| compound | space group | case | method | remark | result |
|---|---|---|---|---|---|
| t-ZrO2:Sr (P42/nmc) with 6.25% Sr on the cation sublattice and 3.12% charge-compensating V_O on the O sublattice | - | cell and ions relaxed to zero stress, single Zr30Sr2O62 SQS cell | r2SCAN+rVV10 | not checked against measurements | bulk modulus (Voigt–Reuss–Hill average) 190 GPa; shear modulus (Voigt–Reuss–Hill average) 68 GPa |
| gaseous BH(CO) | - | name: carbonylhydridoboron | binary-encounter-Bethe (BEB) theory on Hartree-Fock orbitals with an ωB97M-V threshold | not checked against measurements | peak electron-impact total ionization cross section (TICS) 5.01 Å²; energy of the electron-impact ionisation cross-section maximum 80 eV |
| wurtzite GaN doped with Hf (18.8% of cation sites), charge-compensated by cation vacancies (6.25% of cation sites) | - | cell and ions relaxed to zero stress, single Ga36Hf9N48 SQS cell | HSE06 | not checked against measurements | static dielectric constant perpendicular to c at fixed strain 10.17; clamped static relative permittivity along the c axis 15.17 |
| NiAl | Pm-3m | Cu on Ni's site | PBEsol + defect scattering theory | not checked against measurements | residual resistivity per atomic percent in the dilute limit 0.689 μΩ cm per at.% |
| gas-phase dipolar dissociation e⁻ + AlCl(AsH3) → AlCl⁻ + AsH3⁺ + e⁻ | - | - | PBE0-D3(BJ)//ωB97X-D3(BJ) | not checked against measurements | 0 K thermochemical limit for the reaction 9.56 eV |
| iridium | Fm-3m | unsupported (110) film with a thickness of 0.68 nm, made, thickness: 5 atomic layers, top-side adsorbate: ordered F at 9.5 atoms/nm², temperature: 300 K, transport direction: [001] | PBEsol on rescaled r2SCAN geometries | not checked against measurements; functionals differ widely on its moments | G_ball/W 8.96 G₀/nm; area-normalized ballistic conductance 1.02 ×10¹⁵ S/m²; (G_bal/A)/(G_bal/A)_bulk 0.497; ratio of electrical conductivity to that of the bulk for a common constant relaxation time 0.208; ballistic conductance normalised by that of the bare film for the same transport direction 0.678 |
| ruthenium monosilicide | Pm-3m | one B atom captured by the Si monovacancy, B coordinated by 4 Ru and 1 Si | r²SCAN | rough, from a coarse k-mesh | relaxation volume -0.7 Å^3 |
| IGZO | P2/m | phosphorus substituting for oxygen (PO), cation-ordered model, O sublattice site surrounded by 3 In + 1 Zn at 2.12 Å on average, spin moment 0 μB at charge +7 and 1 μB at charge +6, higher-energy local minimum at charge +7 | DD-r2SCAN | it has rearranged away from the named sites; one charge is never the lowest (negative U); an unsure charge correction; such values missed their lab check | relaxation energy in charge state +7, from the equilibrium geometry of charge state +6 1.45 eV |
| pristine TiN(100) | - | F atom (in C2F3O2; bonded to C; one of 3 alike) of reacted CF3COOH (split into C2F3O2 (on Ti) and H (on N)), areal coverage of 0.86 per square nanometer | r2SCAN on r2SCAN+rVV10 geometries | other products may be lower; the hole is probably overscreened in this small cell; a charge-transfer final state, so the main line may lie higher | Q_Bader of F (final state, incl. core-hole charge) 0.02 e; Bader electrons gained by the adsorbate upon core-hole creation (overestimates the charge transfer) 0.67 |
| clean (111) surface of copper | - | bis(ethylcyclopentadienyl)ruthenium adsorbed on a full inhibitor layer of benzotriazole (bound by benzotriazole → C6H4N3* + ½ H2; 4.7 per nm²), less one molecule per cell,, 1.48 nm² surface unit cell | optB88-vdW//r2SCAN+rVV10 | not checked against measurements | adsorption energy for molecular (undissociated) adsorption, negative if favorable -0.78 eV |
| α-cristobalite SiO2(101) with single silanols (one OH per surface Si) at 4.9 per nm² | - | reaction O-H* + AlMe3 → O-AlMe2* + CH4 (first ligand exchange), surface cell area 1.63 nm² | transition-state theory on ωB97M-V//r2SCAN+rVV10 with a CCSD(T) cluster correction | r2SCAN+rVV10 missed its lab check on barriers | log k (base 10, s⁻¹) referenced to the adsorbed state, T = 400 °C 9.0 |
| dissociative attachment (e + W(NH2) → NH2⁻ + W, gas phase) | - | - | B2GP-PLYP-D3(BJ)//ωB97X-D3(BJ) | not checked against measurements; includes a large, rough spin-orbit shift; a ground state's spin is unsure | 0 K thermochemical limit for the reaction 3.32 eV |
| gaseous GaH2(OEt)⁺ | - | doublet, cation of: ethoxodihydridogallium | ωB97X-D3(BJ) | - | zero point energy (ZPE) 2.199 eV |
| perovskite SrTiO3 | - | (110) film at +3% biaxial strain, space group Cc, pseudocubic axes a ≤ b | PBEsol | the same calculation in PBEsol on the r2SCAN+rVV10 structure missed its lab check | high-frequency dielectric constant along a 5.81; ion-clamped dielectric constant along b 5.81; high-frequency dielectric constant along c 5.52 |
| fcc Ir(111) – a-TaN – fcc Ir(111) junction, a-TaN melt-quenched and about 5 Å thick | - | mean of 3 small samples, listed from the bottom up, close-packed rows parallel, the two leads twinned | r²SCAN | this method missed its lab check; a learned potential made the glass | minimum rigid work of separation over all cuts 3.45 J m⁻²; work of separation with relaxation, at the weakest rigid cut 2.23 J m⁻² |
| (O2)_i in a-InZnO (In:Zn = 1:3) | - | adjacent to a void, where the charge 0 state is a triplet O2 molecule with one O bound to Zn (2.27 Å) and one bound to no metal | HSE06 | a learned potential made the glass; not checked against measurements, and a related check on crystals missed; one site in one model | trap depth E_c − E_t (0/−) 0.95 eV |